Calculated properties

compound  space group  case  method  result  observed
CMg2Pt6  Fm-3m  -  SCAN  density of states within about 0.2 eV of the Fermi level 0.135 states/eV per atom  -
VNbN2  Pmm2  on the lattice of TaNbN2  GGA-PBEsol  computed band gap 0.00 eV  -
wurtzite SeZn  -  -4.5% biaxial strain in the (10-10) plane, other dimensions held  r2SCAN+D4  static permittivity 8.3  unstrained SeZn (F-43m): static permittivity 9.1 (unclamped)
MoPtS2Te2  P3m1  -  rVV10  density of states within about 0.2 eV of the Fermi level 0.549 states/eV per atom; spin polarisation near the Fermi level 63.40 %; largest spin moment on one atom 1.917 μB  -